{"formula": "strontium ruthenium zirconium oxide Sr2RuZrO6", "sg": "No. 123", "xc": "MACE-MPA-0 (machine-learned potential)", "elastic constant C44 [GPa]": 60.93, "polycrystalline Poisson's ratio ν (Hill average)": 0.295, "polycrystalline longitudinal elastic wave velocity v_l [km s⁻¹]": 6.756, "transverse elastic wave velocity in the polycrystal [km s⁻¹]": 3.643, "Debye temperature Θ_D from the average sound velocity [K]": 504.9}
{"formula": "rhombohedral Sb2Se3", "sg": "No. 166", "xc": "DFT-LDA", "elastic constant C44 [GPa]": 36.80, "polycrystalline Poisson's ratio ν (Hill average)": 0.239}
{"formula": "MoCoNi intermetallic", "sg": "No. 156", "xc": "PET-OMat-S (machine-learned potential)", "elastic constant C44 [GPa]": 78.39, "polycrystalline Poisson's ratio ν (Hill average)": 0.378, "polycrystalline longitudinal elastic wave velocity v_l [km s⁻¹]": 5.290, "transverse elastic wave velocity in the polycrystal [km s⁻¹]": 2.344, "Debye temperature Θ_D from the average sound velocity [K]": 338.5}
{"formula": "PtAu intermetallic", "sg": "No. 187", "xc": "EAM (force field)", "elastic constant C44 [GPa]": 33.26, "polycrystalline Poisson's ratio ν (Hill average)": 0.388}
{"formula": "Hf4C3Si", "sg": "No. 194", "xc": "PET-MAD-S 1.6 (machine-learned potential)", "elastic constant C44 [GPa]": 143.2, "polycrystalline Poisson's ratio ν (Hill average)": 0.228, "polycrystalline longitudinal elastic wave velocity v_l [km s⁻¹]": 5.489, "transverse elastic wave velocity in the polycrystal [km s⁻¹]": 3.259, "Debye temperature Θ_D from the average sound velocity [K]": 445.4}
{"formula": "GeSSe", "sg": "No. 156", "xc": "rev-vdW-DF2", "elastic constant C44 [GPa]": 10.03}
{"formula": "barium zirconium tin oxide Ba3ZrSn2O9", "sg": "No. 164", "xc": "SevenNet-0+D3(BJ) (machine-learned potential)", "elastic constant C44 [GPa]": 88.62}
{"formula": "Pb3Sn intermetallic", "sg": "No. 115", "xc": "PET-MAD-S 1.6 (machine-learned potential)", "elastic constant C44 [GPa]": 16.15, "polycrystalline Poisson's ratio ν (Hill average)": 0.337, "polycrystalline longitudinal elastic wave velocity v_l [km s⁻¹]": 2.561, "transverse elastic wave velocity in the polycrystal [km s⁻¹]": 1.269, "Debye temperature Θ_D from the average sound velocity [K]": 124.2}